[optB88-vdW//r²SCAN+rVV10] clean Cu(111) surface, reaction HfCp(NMe2)3 → C11H22HfN3* + H* (by C-H scission; HfCp(NMe2)3 = (cyclopentadienyl)tris(dimethylamido)hafnium) at a full inhibitor layer of trichloro(propyl)silane (bound by Si(nPr)Cl3 → SiC3H7Cl2* + Cl*; 2.0 per nm²), less one molecule per cell,, slab cell with a surface area of 1.48 nm² (remark: not checked against measurements; an unconfirmed saddle; the inhibitors move aside, over an unknown barrier): transition-state energy referenced to the reactants at infinite separation = -0.99 eV, ETS − EIS, with the adsorbed state as initial state (IS) = 0.70 eV, ΔETS = ETS(with inhibitor) − ETS(without inhibitor), best site on each surface = -0.45 eV
[optB88-vdW//r²SCAN+rVV10] bare W(110), reaction Mo(NtBu)2(NMe2)2 → Mo(NtBu)2(NMe2)* + NMe2* (Mo(NtBu)2(NMe2)2 = bis(tert-butylimido)bis(dimethylamido)molybdenum) at a full inhibitor layer of butanethiol (bound by BuSH → C4H9* + S* + ½ H2; 2.7 per nm²), 1.48 nm² cell (remark: not checked against measurements; an unconfirmed saddle; the inhibitors move aside, over an unknown barrier): transition-state energy referenced to the reactants at infinite separation = 0.48 eV, ETS − EIS, with the adsorbed state as initial state (IS) = 1.61 eV, ΔETS = ETS(with inhibitor) − ETS(without inhibitor), best site on each surface = 5.28 eV
[rev-vdW-DF2 on r²SCAN+rVV10 geometries] Si32C16O48H32 model of organosilicate glass (SiCOH) in which one bridge in four is CH2, reaction Si-O + NH3 → Si-NH2 + H-O of one molecule with one Si-O bond, attack on Si bonded to 4 O, cleaving one typical 1.62 Å bond to O that bridges 2 Si at 144° (remark: barely checked against measurements; the glass is a bond-switching model; probably about 0.2 eV too low, to judge by coupled cluster on molecules): saddle-point energy (isolated molecule + pristine glass taken as zero) = 1.92 eV, activation energy relative to the molecule's lowest-energy state next to the bond = 1.97 eV
[r²SCAN on r²SCAN+rVV10 geometries] hydrogenated amorphous silicon, with 10% H (modelled as H12Si108), reaction Si-Si + H2O → Si-OH + H-Si of one molecule with one Si-Si bond, mean over 3 typical bonds (remark: barely checked against measurements; a learned potential made the glass; some cells of the glass have a lower form; probably about 0.2 eV too low, to judge by coupled cluster on molecules; many such bonds gave no path; at some sites a higher saddle may lie on the way): saddle-point energy (isolated molecule + pristine glass taken as zero) = 2.43 eV
[ωB97M-V//r²SCAN+rVV10] amorphous Si3N4 with 4.3 NH2 and 4.3 NH per nm², reaction N-H* + SiHCl3 → N-SiCl3* + H2, 1.16 nm² cell (remark: r2SCAN+rVV10 missed its lab check on barriers; its edge-sharing tetrahedra may be unusually reactive; one patch of a glass that a learned potential made; other bonds change too; the slab has a lower form): transition-state energy referenced to the reactants at infinite separation = 0.14 eV
[r²SCAN+rVV10] bare TiSi2(001) in the C54 phase, reaction MoCl5 → MoCl4* + Cl* at a full inhibitor layer of aniline (bound by aniline → C6H6N* + H*; 4.5 per nm²), slab cell with a surface area of 1.57 nm² (remark: not checked against measurements; from a constrained structure, not a true saddle; other bonds change too; the inhibitors move aside, over an unknown barrier; the slab has a lower form; the top may be a constrained point on the way into the layer): transition-state energy referenced to the reactants at infinite separation = 1.45 eV, ΔETS = ETS(with inhibitor) − ETS(without inhibitor), best site on each surface = 8.70 eV
[r²SCAN+rVV10] SiO2 glass, reaction Si-O + H2O → Si-OH + H-O of one molecule with one Si-O bond, attack on Si bonded to 4 O, cleaving one typical 1.62 Å bond to O that bridges 2 Si at 128° (remark: barely checked against measurements; a learned potential made the glass; probably about 0.2 eV too low, to judge by coupled cluster on molecules): saddle-point energy (isolated molecule + pristine glass taken as zero) = 1.12 eV, activation energy relative to the molecule's lowest-energy state next to the bond = 1.53 eV
[HSE06-D3(BJ)//r²SCAN+rVV10] non-crystalline HfO2 with 6.7 surface OH groups per square nanometer, reaction MoCl5 → MoCl4* + Cl* at a full inhibitor layer of 3-hexyne (bound by hexyne + H* → C6H11*; 2.5 per nm²), slab cell with a surface area of 1.19 nm² (remark: not checked against measurements; an unconfirmed saddle; includes a rearrangement of the surface; one patch of a glass that a learned potential made): transition-state energy referenced to the reactants at infinite separation = -0.36 eV, ΔETS = ETS(with inhibitor) − ETS(without inhibitor), best site on each surface = 2.53 eV
[r²SCAN on r²SCAN+rVV10 geometries] amorphous SiBCN with 8% H (modelled as Si28B24N54C8H10), reaction Si-N + H2 → Si-H + H-N of one molecule with one Si-N bond, lowest found in a search over such bonds (remark: barely checked against measurements; the glass is a bond-switching model; this glass's gap and easiest reactions may be those of defects; probably about 0.2 eV too low, to judge by coupled cluster on molecules; the molecule may have easier ways to react): saddle-point energy (isolated molecule + pristine glass taken as zero) = 0.90 eV
[rev-vdW-DF2//r²SCAN+rVV10] bare Ru(0001), reaction HfCpCl3 → Hf(C5H5)Cl2* + Cl* (HfCpCl3 = trichloro(cyclopentadienyl)hafnium) at a full inhibitor layer of butanethiol (bound by BuSH → C4H9S* + ½ H2; 5.7 per nm²), less one molecule per cell,, 1.57 nm² cell (remark: not checked against measurements; the inhibitors move aside, over an unknown barrier; the top may be a constrained point on the way into the layer): transition-state energy referenced to the reactants at infinite separation = 0.77 eV, ΔETS = ETS(with inhibitor) − ETS(without inhibitor), best site on each surface = 3.15 eV
[PBE0-D3(BJ) on r²SCAN+rVV10 geometries] borosilicate glass (BSG) with 4 B atoms per 15 Si atoms (Si30B8O72 cell), reaction Si-O + H2O → Si-OH + H-O of one molecule with one Si-O bond, attack on Si bonded to 4 O, cleaving one typical 1.63 Å bond to O that bridges 2 Si at 140° (remark: barely checked against measurements; the glass is a bond-switching model; probably about 0.2 eV too low, to judge by coupled cluster on molecules): saddle-point energy (isolated molecule + pristine glass taken as zero) = 1.37 eV, activation energy relative to the molecule's lowest-energy state next to the bond = 1.79 eV
[HSE06-D3(BJ)//r²SCAN+rVV10] clean silicon (001) surface with a 2×1 reconstruction, reaction SiH2(g) → SiH2* (addition to dangling bonds; the Si atom bridges the two sites) at neighbouring atoms of two dimers in one row (bare Si and bare Si), lateral cell area of 2.36 nm² (remark: r2SCAN+rVV10 missed its lab check on barriers; a lower path may exist; a state with two lone dangling bonds may have a lower, spin-polarized form; a structure isn't fully relaxed): apparent barrier referenced to separated reactants = -2.50 eV
[optB88-vdW//r²SCAN+rVV10] clean Mo(110) surface, reaction MoCp2H2 → MoH(C5H5)2* + H* (MoCp2H2 = bis(cyclopentadienyl)dihydridomolybdenum) at a full inhibitor layer of acetylacetone (enol) (bound by Hacac → C5H7O2* + ½ H2; 3.3 per nm²), slab cell with a surface area of 1.54 nm² (remark: not checked against measurements; a structure isn't fully relaxed; the top may be a constrained point on the way into the layer): transition-state energy referenced to the reactants at infinite separation = 5.24 eV, ΔETS = ETS(with inhibitor) − ETS(without inhibitor), best site on each surface = 7.99 eV
[rev-vdW-DF2//r²SCAN+rVV10] non-crystalline Al2O3 with 7.2 surface OH groups per square nanometer, reaction [C4H10O3P]* + Mo(CO)6 → [C4H10O3P]Mo(CO)5* + CO at a full inhibitor layer of butylphosphonic acid (bound by BuPO3H2 + OH* → PC4H10O3* + H2O; 5.4 per nm²), slab cell with a surface area of 1.11 nm² (remark: not checked against measurements; a higher saddle may lie on the way; from a constrained structure, not a true saddle; one patch of a glass that a learned potential made; the constraint may raise the top; the reference layer relaxed to a lower form; the slab has a lower form): transition-state energy referenced to the reactants at infinite separation = 2.04 eV, ETS − EIS, with the adsorbed state as initial state (IS) = 2.43 eV
[r²SCAN+rVV10] hydrogenated amorphous silicon nitride (SiN:H) with 20% H (modelled as Si44N62H26), reaction Si-H + HBr → Si-Br + H2 of one molecule with one Si-H bond, at one 1.47 Å bond picked as typical, with the attacked Si bonded to 1 H and 3 N, and the leaving H to 1 Si (remark: barely checked against measurements; the glass is a bond-switching model; probably about 0.2 eV too low, to judge by coupled cluster on molecules; the highest of 2 saddles): saddle-point energy (isolated molecule + pristine glass taken as zero) = 1.35 eV, activation energy relative to the molecule's lowest-energy state next to the bond = 0.81 eV
[r²SCAN+rVV10] non-crystalline SiO2 with 1 mol of OH per 6 mol of Si (simulation cell Si36O75H6), reaction Si-OH + HCl → Si-Cl + H2O of one molecule with one Si-OH bond, at one 1.62 Å bond selected for low product energy, attacked Si coordinated by 4 O, leaving O by 1 H and 1 Si, Si–O–H angle 124° (remark: barely checked against measurements; the glass is a bond-switching model; probably about 0.2 eV too low, to judge by coupled cluster on molecules): saddle-point energy (isolated molecule + pristine glass taken as zero) = 0.77 eV, activation energy relative to the molecule's lowest-energy state next to the bond = 1.06 eV
[r²SCAN on r²SCAN+rVV10 geometries] Zn2SiO4 glass, reaction Zn-O + H2O → Zn-OH + H-O of one molecule with one Zn-O bond, for one 1.93 Å bond chosen for a low-energy transition state, attacked Zn bonded to 4 O, leaving O bonded to 1 Si and 2 Zn at 107° and 117° to that bond (remark: barely checked against measurements; a learned potential made the glass; other bonds change too; probably about 0.2 eV too low, to judge by coupled cluster on molecules; the search is unsure in glasses with a metal; the attacked bond doesn't fully break): saddle-point energy (isolated molecule + pristine glass taken as zero) = -0.59 eV
[optB88-vdW//r²SCAN+rVV10] AlN(0001) fully covered by NH2 and NH3 in a 3:1 ratio, one per top Al site, reaction MoCl5 → MoCl4(NH)* + Cl* (in which its Mo-Cl bond parts, with what it took from the surface in brackets), slab cell with a surface area of 1.00 nm² (remark: r2SCAN+rVV10 missed its lab check on barriers; other bonds change too; the polar slab has an unscreened field): transition-state energy referenced to the reactants at infinite separation = 0.17 eV
[rev-vdW-DF2 on r²SCAN+rVV10 geometries] hydrogenated amorphous silicon carbon nitride (SiCN:H) with 39 at.% H (model composition Si36N22C28H54), reaction Si-H + H2 → Si-H + H2 of one molecule with one Si-H bond, one representative site: d(Si–H) = 1.49 Å, attacked Si neighbors 1 H + 1 N + 2 C, leaving H neighbors 1 Si (remark: barely checked against measurements; the glass is a bond-switching model; other bonds change too; probably about 0.2 eV too low, to judge by coupled cluster on molecules): saddle-point energy (isolated molecule + pristine glass taken as zero) = 2.45 eV, activation energy relative to the molecule's lowest-energy state next to the bond = 2.41 eV
[HSE06-D3(BJ)//r²SCAN+rVV10] OH-covered wurtzite CoO(0001) (5.7 bridging OH/nm²) as a model for the native oxide on Co, reaction [C4H9S]* + MoCl5 → Cl* + [C4H9S]MoCl4 at a full inhibitor layer of butanethiol (bound by BuSH + OH* → C4H9S* + H2O; 5.7 per nm²), slab cell with a surface area of 1.40 nm² (remark: not checked against measurements; a higher saddle may lie on the way; from a constrained structure, not a true saddle; its electronic state is in doubt): transition-state energy referenced to the reactants at infinite separation = 1.38 eV, ETS − EIS, with the adsorbed state as initial state (IS) = 1.70 eV
[r²SCAN+rVV10] pristine TiN(100), reaction C4H9S* + H2 → BuSH + H* at a full inhibitor layer of butanethiol (bound by BuSH → C4H9S* + ½ H2; 5.6 per nm²), slab cell with a surface area of 1.78 nm² (remark: this method missed its lab check on layers' densities and losses; a higher saddle may lie on the way; an unconfirmed saddle): transition-state energy referenced to the reactants at infinite separation = 0.60 eV, largest on-path barrier, referenced to a local minimum along the path = 0.20 eV
[r²SCAN on r²SCAN+rVV10 geometries] porous organosilicate glass (SiCOH) with two methyl groups to three Si (modelled as Si27C18O45H54), reaction Si-CH3 + NH3 → Si-NH2 + CH4 of one molecule with one Si-CH3 bond, mean over 3 typical bonds (remark: barely checked against measurements; the glass is a bond-switching model; probably about 0.2 eV too low, to judge by coupled cluster on molecules): saddle-point energy (isolated molecule + pristine glass taken as zero) = 2.32 eV, activation energy relative to the molecule's lowest-energy state next to the bond = 2.51 eV
[optB88-vdW//r²SCAN+rVV10] amorphous Ta2O5 with 4.7 OH per nm², reaction O-H* + Hf(MeCp)2Me(OMe) → O-Hf(MeCp)2(OMe)* + CH4 (Hf(MeCp)2Me(OMe) = methoxo(methyl)bis(methylcyclopentadienyl)hafnium), 1.27 nm² cell (remark: r2SCAN+rVV10 missed its lab check on barriers; one patch of a glass that a learned potential made; the slab has a lower form): transition-state energy referenced to the reactants at infinite separation = -1.46 eV
[r²SCAN on r²SCAN+rVV10 geometries] a-SiC:H with 42 at.% H (modeled as Si40C44H60), reaction Si-H + HF → Si-F + H2 of one molecule with one Si-H bond, min. found across such bonds (remark: barely checked against measurements; the glass is a bond-switching model; probably about 0.2 eV too low, to judge by coupled cluster on molecules): saddle-point energy (isolated molecule + pristine glass taken as zero) = 0.91 eV